First-principles data

| crystal | symmetry | method | remark | result |
|---|---|---|---|---|
| Cs2AuClF8 | Immm | DFT-HSE06 | - | computed direct band gap 4.73 eV |
| DyAgSb2 | P4/nmm | DFT-PBE | - | mass density 8.68 g/cm3; formation energy with respect to competing phases -45 meV per atom; DOS(EF) 0.34 per eV per atom |
| orthorhombic Rb3Mn2Pd2F12 (rubidium manganese palladium fluoride) | Cmmm | r2SCAN+U | - | mass density 4.53 g/cm3; formation energy with respect to competing phases 57 meV per atom; DOS(EF) 0.20 per eV per atom |
| Mn3VO6 | C2 | r2SCAN+U | - | mass density 4.59 g/cm3 |
| trigonal LiCAF | P312 | DFT-r2SCAN | - | E_f -3.87 eV atom⁻¹ |
| monoclinic Fe2ReCl10 (iron rhenium chloride) | C2/m | r2SCAN+U+rVV10 | the magnetic order is undecided | largest local moment 4.02 Bohr magnetons; net magnetization 0.27 T; ferromagnetic stabilization energy relative to the lowest competing magnetic order -43.7 meV per magnetic atom |
| Y4Cu3Ge5 | P-6m2 | DFT-r2SCAN | - | DOS(EF) 0.44 per eV per atom |
| BaCaCdSb2 | Cmc21 | DFT-PBE | - | mass density 5.25 g/cm3; formation energy with respect to competing phases -42 meV per atom; crystal binding energy relative to isolated atoms 2.88 eV atom⁻¹ |